DFT results

α-phase Ga₂O₃ (space group R-3c) with 4.17% of the O atoms replaced by Cl (2.6×10²¹ cm⁻³), periodic array of neutral dopants, at the undoped r2SCAN lattice, no spin-orbit coupling by LAK on r²SCAN geometries (remark: the same calculation in HSE06 missed its lab check) => computed change in Eg on adding as many electrons to the undoped host in jellium -0.030 eV, m*e,opt of the undoped host at matched carrier density with jellium compensation 0.532 m_0, unscreened plasma frequency of the undoped host with the same number of electrons in a jellium background 2.59 eV
Ga-doped MgZnO₂ (Pmc2₁) with 3.12% of the Zn sites replaced by Ga (6.6×10²⁰ cm⁻³), ordered alloy, periodic array of neutral dopants, at the undoped r2SCAN lattice, no spin-orbit coupling by LAK on r²SCAN geometries (remark: the same calculation in HSE06 missed its lab check) => computed change in Eg on adding as many electrons to the undoped host in jellium -0.004 eV, optical gap widening in a charged cell of the undoped host with as many extra electrons and a uniform positive background 0.742 eV, m*e,opt of the undoped host at matched carrier density with jellium compensation 0.440 m_0, unscreened plasma frequency of the undoped host with the same number of electrons in a jellium background 1.44 eV
InGaZnO4 (R3m) with Ti on 4% of the Zn sites (4.9×10²⁰ cm⁻³), crystal with Ga and Zn in separate layers, periodic array of neutral dopants, at the undoped r2SCAN lattice, no spin-orbit coupling by LAK on r²SCAN geometries (remark: the same calculation in HSE06 missed its lab check) => computed change in Eg on adding as many electrons to the undoped host in jellium 0.012 eV, optical gap widening in a charged cell of the undoped host with as many extra electrons and a uniform positive background 1.133 eV, m*e,opt of the undoped host at matched carrier density with jellium compensation 0.415 m_0, unscreened plasma frequency of the undoped host with the same number of electrons in a jellium background 1.81 eV
c-SrTiO₃:Nb (Pm-3m) with Nb_Ti on 6.25% of Ti sites, 1.0×10²¹ cm⁻³, periodic array of neutral dopants, at the undoped r2SCAN lattice, no spin-orbit coupling by TASK on r²SCAN geometries (remark: the same calculation in HSE06 missed its lab check; forms that distort the whole host were lower) => computed change in Eg on adding as many electrons to the undoped host in jellium 0.101 eV, m*e,opt of the undoped host at matched carrier density with jellium compensation 0.763 m_0, unscreened plasma frequency of the undoped host with the same number of electrons in a jellium background 1.38 eV
Se-site-doped 2H-WSe₂ (P63/mmc) with an atomic ratio Br/(Se + Br) of 1.56% (5.0×10²⁰ cm⁻³), bulk layered crystal, periodic array of neutral dopants, at the undoped r2SCAN+rVV10 lattice, no spin-orbit coupling by LAK on r²SCAN+rVV10 geometries (remark: the same calculation in HSE06 missed its lab check) => computed change in Eg on adding as many electrons to the undoped host in jellium 0.001 eV, m*e,opt of the undoped host at matched carrier density with jellium compensation 0.556 m_0, unscreened plasma frequency of the undoped host with the same number of electrons in a jellium background 1.12 eV
GaAlAs2 (P-4m2) with Cd on 6.25% of the Al sites (6.8×10²⁰ cm⁻³), ordered alloy, periodic array of neutral dopants, at the undoped r2SCAN lattice, no spin-orbit coupling by LAK on r²SCAN geometries (remark: the same calculation in HSE06 missed its lab check) => computed host band gap change from the same number of free holes alone (jellium countercharge, no dopant atoms) 0.009 eV, optical band gap widening (undoped host, same hole concentration, jellium background) 0.226 eV, optical effective mass for the same hole doping modelled by a uniform neutralising background instead of dopants 0.500 m_0, bare plasma frequency ωp of the pristine host at equal hole density in a uniform neutralising background 1.37 eV
c-SrTiO₃:W (Pm-3m) with W_Ti on 6.25% of Ti sites, 1.0×10²¹ cm⁻³, periodic array of neutral dopants, at the undoped r2SCAN lattice, no spin-orbit coupling by TASK on r²SCAN geometries (remark: the same calculation in HSE06 missed its lab check) => computed change in Eg on adding as many electrons to the undoped host in jellium 0.201 eV, m*e,opt of the undoped host at matched carrier density with jellium compensation 0.808 m_0, unscreened plasma frequency of the undoped host with the same number of electrons in a jellium background 1.89 eV
2H-MoTe2 (P63/mmc) with Sb on 2.08% of the Te sites (5.4×10²⁰ cm⁻³), bulk layered crystal, periodic array of neutral dopants, at the undoped r2SCAN+rVV10 lattice, no spin-orbit coupling by LAK on r²SCAN+rVV10 geometries (remark: the same calculation in HSE06 missed its lab check) => computed host band gap change from the same number of free holes alone (jellium countercharge, no dopant atoms) -0.001 eV
heavily bromine-doped In₂O₃ (Ia-3) with 4.17% oxygen-site substitution (1.9×10²¹ cm⁻³), periodic array of neutral dopants, at the undoped r2SCAN lattice, no spin-orbit coupling by TASK on r²SCAN geometries (remark: the same calculation in HSE06 missed its lab check) => computed change in Eg on adding as many electrons to the undoped host in jellium -0.098 eV, optical gap widening in a charged cell of the undoped host with as many extra electrons and a uniform positive background 1.543 eV, m*e,opt of the undoped host at matched carrier density with jellium compensation 0.458 m_0, unscreened plasma frequency of the undoped host with the same number of electrons in a jellium background 2.40 eV
Al-doped ZnTe (F-43m, 5.6×10²⁰ cm⁻³, 3.12% of Zn sites substituted), periodic array of neutral dopants, at the undoped r2SCAN+rVV10 lattice, no spin-orbit coupling by LAK on r²SCAN geometries (remark: the same calculation in HSE06 missed its lab check) => computed change in Eg on adding as many electrons to the undoped host in jellium -0.006 eV
Zn2SnO4 (P4122) with Al on 12.5% of the Zn sites (3.1×10²¹ cm⁻³), periodic array of neutral dopants, site beside 6 O, at the undoped r2SCAN lattice, no spin-orbit coupling by TASK on r²SCAN geometries (remark: the same calculation in HSE06 missed its lab check) => computed change in Eg on adding as many electrons to the undoped host in jellium -0.104 eV, optical gap widening in a charged cell of the undoped host with as many extra electrons and a uniform positive background 1.738 eV, m*e,opt of the undoped host at matched carrier density with jellium compensation 0.605 m_0, unscreened plasma frequency of the undoped host with the same number of electrons in a jellium background 2.65 eV
Zn2SnO4 (P4122) with Al on 3.12% of the Zn sites (7.7×10²⁰ cm⁻³), periodic array of neutral dopants, site beside 6 O, at the undoped r2SCAN lattice, no spin-orbit coupling by LAK on r²SCAN geometries (remark: the same calculation in HSE06 missed its lab check) => computed change in Eg on adding as many electrons to the undoped host in jellium -0.004 eV, optical gap widening in a charged cell of the undoped host with as many extra electrons and a uniform positive background 0.940 eV, m*e,opt of the undoped host at matched carrier density with jellium compensation 0.399 m_0, unscreened plasma frequency of the undoped host with the same number of electrons in a jellium background 1.63 eV
InN (P63mc) with Te on 6.25% of the N sites (2.0×10²¹ cm⁻³), periodic array of neutral dopants, at the undoped r2SCAN lattice, no spin-orbit coupling by LAK on r²SCAN geometries (remark: the same calculation in HSE06 missed its lab check) => computed change in Eg on adding as many electrons to the undoped host in jellium -0.041 eV, optical gap widening in a charged cell of the undoped host with as many extra electrons and a uniform positive background 2.250 eV, m*e,opt of the undoped host at matched carrier density with jellium compensation 0.556 m_0, unscreened plasma frequency of the undoped host with the same number of electrons in a jellium background 2.23 eV
Al-doped wurtzite CdS (P6₃mc) with Al on 2.78% of the Cd sites (5.5×10²⁰ cm⁻³), periodic array of neutral dopants, at the undoped r2SCAN+rVV10 lattice, no spin-orbit coupling by LAK on r²SCAN geometries (remark: the same calculation in HSE06 missed its lab check) => computed change in Eg on adding as many electrons to the undoped host in jellium 0.000 eV, optical gap widening in a charged cell of the undoped host with as many extra electrons and a uniform positive background 1.026 eV, m*e,opt of the undoped host at matched carrier density with jellium compensation 0.382 m_0, unscreened plasma frequency of the undoped host with the same number of electrons in a jellium background 1.41 eV
BAs (space group F-43m) doped with Zn to 2.3×10²¹ cm⁻³ (6.25% substitution of B), periodic array of neutral dopants, at the undoped r2SCAN lattice, no spin-orbit coupling by TASK on r²SCAN geometries (remark: the same calculation in HSE06 missed its lab check) => computed host band gap change from the same number of free holes alone (jellium countercharge, no dopant atoms) 0.039 eV, optical effective mass for the same hole doping modelled by a uniform neutralising background instead of dopants 0.343 m_0, bare plasma frequency ωp of the pristine host at equal hole density in a uniform neutralising background 3.03 eV
ZnTe (space group F-43m) doped with I to 1.1×10²¹ cm⁻³ (6.25% substitution of Te), periodic array of neutral dopants, at the undoped r2SCAN+rVV10 lattice, no spin-orbit coupling by LAK on r²SCAN geometries (remark: the same calculation in HSE06 missed its lab check) => computed change in Eg on adding as many electrons to the undoped host in jellium -0.010 eV